Calculated properties

With DFT-r2SCAN, we obtain for a (310) slab of Ga2 Sm3 Sn3 (Cmcm) a vacuum work function of 3.86 eV.

Calculations on C2 La2 N4 O1 (C2/c) with DFT-HSE06 yield a calculated direct gap E<sub>g</sub>^dir of 4.77 eV, a mass density of 4.97 g/cm^3 and an energy above the convex hull of competing phases of 19 meV atom⁻¹.

Calculations on Hg1 Se4 Si1 Tl2 (I-42m) with DFT-r2SCAN yield an electronic part of the relative permittivity at the r²SCAN level of 8.30.

Calculations on the (105) surface of MgTi4Co5 (P4/mmm) with DFT-r2SCAN yield a vacuum work function of 4.26 eV.

With r2SCAN, for the best-conducting or the mean polarisation, we obtain for Ba4 Bi5 Sn2 (P2/m) a lowest plasmon resonance energy (max-conductivity or avg. polarization) of 10.32 eV.

Calculations on a (110) slab of Cu1 O1 Rb1 (I4/mmm) with r2SCAN+rVV10 yield a surface energy of 0.34 J/m2.

With r2SCAN+rVV10, we obtain for PdGeSe (P213) a formation energy of -0.42 eV/atom.

With r2SCAN's bands fitted to HSE06's (with spin-orbit coupling), we obtain for Bi3 In1 Se6 (R3m) a band gap used in the calculation (HSE06 with spin-orbit coupling) of 0.30 eV.

With r2SCAN+rVV10, we obtain for magnesium thiogallate (MgGa<sub>2</sub>S<sub>4</sub>) (P-3m1) a modulus of elasticity in shear of 25 GPa and an elastic modulus of 63 GPa.

With DFT-HSE06, we obtain for Ag1 Al1 Cd1 Te3 (Cm) a magnetic moment of 0.00 μB/atom.

Calculations on S3 Sb3 Se1 (P-1) with r2SCAN+rVV10 yield a V/N of 27.6 A^3/atom.

With DFT-r2SCAN, we obtain for C1 N4 Sc5 (I4/m) a V/N of 11.7 A^3/atom.

Calculations on V6PdGa (Pm-3) with r2SCAN+Gutzwiller yield a m*/m<sub>band</sub> (Gutzwiller approximation) of 1.13, a Gutzwiller linear specific-heat coefficient γ per f.u. of 46.0 mJ/(mol K²) and an RMS local magnetic moment along one axis on the most magnetic site (Gutzwiller approximation) of 1.78 Bohr magnetons.

With DFT-r2SCAN, we obtain for Ni4 P2 Sm1 (P4<sub>2</sub>/mnm) a mass density of 8.13 g/cm^3 and a density of states at the Fermi energy of 0.77 per eV per atom.

Calculations on ordered AgGaSe<sub>0.5</sub>S<sub>1.5</sub> (C2) with DFT-r2SCAN yield a formation energy of -0.61 eV/atom.

Calculations on Ni4 Sc3 Si4 (Immm) with r2SCAN+rVV10 yield a smallest principal plasma frequency ħω_p of 2.12 eV, an intermediate-to-maximum principal plasma frequency ratio of 0.80 and a localised surface plasmon Q factor (−ε<sub>1</sub>/ε<sub>2</sub>) for 633 nm light of 0.00.

With HSE06, on the structure from r2SCAN+U, of the electrons alone, at long wavelengths, we obtain for Mn4Ta2O9 (P-3c1) a birefringence Δn of 0.065 and a refraction index of 2.068.

With DFT-r2SCAN, we obtain for tausonite (strontium titanate) (gap: HSE06, wavelength: 589, thickness: 500) a calculated Kane parameter E<sub>p</sub> for the transition across the lowest direct bandgap of 1.00 eV.

With DFT-r2SCAN, we obtain for PuIn2Sb (P4/mmm) a formation energy of -0.54 eV/atom.

With DFT-r2SCAN, we obtain for As3 O3 S1 (R-3) a V/N of 17.6 A^3/atom.

Calculations on Ca2TiO4 (Pbca) with HSE06, of the electrons alone, at long wavelengths yield a birefringence Δn of 0.037 and a refraction index of 2.042.

Calculations on a (112) slab of B4 Tc1 V3 (Pmm2) with DFT-r2SCAN yield a surface energy of 3.28 J/m2.

Calculations on cobalt distannide (CoSn<sub>2</sub>) (I4/mcm) with time-dependent r2SCAN yield a main peak position of the TDDFT energy-loss function of 16.0 eV.

Calculations on the (110) surface of La3ZnO (Pm-3m) with r2SCAN+rVV10 yield a surface energy of 1.13 J/m2.

Calculations on B2 Ni1 W1 (Pnma) with r2SCAN, intrinsic part, bands filled at 300 K yield a r2SCAN spin Hall conductivity with spin polarization parallel to the spin current of 59 ħ/e S/cm and a spin Hall conductivity σ<sub>SH</sub> from the r2SCAN meta-GGA of -691 ħ/e S/cm.

Calculations on Mg1 Mn2 (P6<sub>3</sub>/mmc) with DFT-r2SCAN yield a mass density of 4.40 g/cm^3, an energy above the convex hull of competing phases of 42 meV atom⁻¹, an E<sub>coh</sub> of 2.69 eV/atom and a density of states at the Fermi energy of 0.55 per eV per atom.

Calculations on 2H-silver aluminate with DFT-HSE06 yield an ion-clamped dielectric constant of 4.86, a min. optical phonon freq. (Γ point) of 48 cm-1 and a max. Gamma-point phonon frequency (incl. LO/TO splitting) of 831 cm-1.

With HSE06, on the structure from r2SCAN, we obtain for Cr3 In1 S8 Zn2 (R-3m) an ion-clamped dielectric constant of 7.13.

With DFT-PBEsol, we obtain for Ge1 Nb1 Sc1 (P4/nmm) a V/N of 18.5 A^3/atom.

Calculations on Al2 Hf6 Ni1 (P-62m) with DFT-r2SCAN yield a calculated energy gap of 0.00 eV.

Calculations on the (11-20) surface of Bi6ZrO12 (R-3) with DFT-r2SCAN (remark: perhaps lowered by a distortion) yield a surface energy of 0.35 J/m2.

Calculations on In1 Sc1 (P4/mmm) with DFT-r2SCAN yield a magnetic moment of 0.00 μB/atom.